intermetallic V$_{3}$Mo$_{3}$Sn$_{2}$ in R32, #155; MACE-MPA-0 (machine-learned potential); atomic volume: 16.0 Å^3/atom
intermetallic TiRh$_{5}$ in Cmmm, #65; r2SCAN+SOC; atomic volume: 13.9 Å^3/atom